Simulation summary

At the r²SCAN on HSE06 geometries level, Pt_Ti in rutile TiO2 (charge +2, spin 1, about C1 symmetry, nucleus: O with 3 Ti at 1.96 to 1.97 Å, 2.76 Å from the atom with the most spin, mean of 3 alike) shows a quadrupole coupling eQVzz/h of ¹⁷O of 1.42 MHz and a net spin on the atom (in its Voronoi cell) of 0.028 electrons.
According to r²SCAN on HSE06 geometries, the F_O–Sc_Hf pair in ZrHfO4 (Pc) (polar orthorhombic phase, Hf and Zr in alternate (001) planes, charge +1, spin 1/2, on the O site with 2 Hf and 1 Zr at a mean 2.11 Å, about C1 symmetry, nucleus: O with 2 Zr at 2.03 to 2.27 Å and 1 Hf at 2.12 Å, 2.56 Å from the atom with the most spin) (remark: a lower, rearranged state exists) has a quadrupole coupling eQVzz/h of ¹⁷O of 2.03 MHz and a net spin on the atom (in its Voronoi cell) of 0.125 electrons.
At the r²SCAN on HSE06 geometries level, the Cl_O–Cl_O pair in alpha-Al2O3 (charge +1, spin 1/2, about C1 symmetry, nucleus: O with 4 Al at 1.87 to 1.97 Å, 2.61 Å from the atom with the most spin) (remark: this charge is never the stable one) shows a quadrupole coupling eQVzz/h of ¹⁷O of 2.07 MHz and a net spin on the atom (in its Voronoi cell) of 0.096 electrons.
According to r²SCAN on HSE06 geometries, the S_O–Zr_Hf pair in monoclinic HfO2 (P21/c) (charge +1, spin 1/2, on the O site with 3 Hf at a mean 2.08 Å, about C1 symmetry, nucleus: O with 3 Hf at 2.08 to 2.14 Å, 2.58 Å from the atom with the most spin) (remark: this charge is never the stable one) has a quadrupole coupling eQVzz/h of ¹⁷O of -1.22 MHz and a net spin on the atom (in its Voronoi cell) of 0.030 electrons.